formula; case; theory; remark; mean bond length of O bound to 2 cations (at the polarization's positive face) [Å]; mean Bader charge of O bound to 2 cations (at the polarization's positive face) [e]; mean bond length of O bound to 3 cations (at the polarization's positive face) [Å]; mean Bader charge of O bound to 3 cations (at the polarization's positive face) [e]; mean bond length of OH bound to 2 cations (at the polarization's positive face) [Å]; mean Bader charge of OH bound to 2 cations (at the polarization's positive face) [e]
freestanding (101)-oriented ZrO₂ thin film 8 cation layers thick, cut from the ferroelectric orthorhombic Pca2_1 phase; polarized along c, with OH⁻ and H⁺ bound to the positive and negative surfaces respectively, each at a coverage of 1 per 37 Å²; r2SCAN+rVV10; not checked against measurements; 2.03; -1.28; 2.18; -1.33; 2.23; -0.71